DFT-PBEsol run on YScZr (I4mm) (remark: doubtful) finished: ρ_ph(300 K) in the ab plane = 92.20 μΩ cm, phonon-limited resistivity along the c axis at room temperature = 150.9 μΩ cm, e-ph coupling constant = 1.356, mean free path of electrons at room temperature = 1.405 nm
r2SCAN+D3(BJ)-ATM run on La₂SeSO₆Cl₂ (No. 6) finished: cell volume per atom = 22.9 Å^3/atom
DFT-PBEsol run on B8As7P (P3m1) (remark: doubtful) finished: static k value = 9.8
DFT-r2SCAN run on V₂ZrHfGe₂ (No. 107), constrained to the HfZrNb₂Ge₂ lattice (remark: without LO-TO splitting) finished: highest Γ-point phonon frequency = 252 1/cm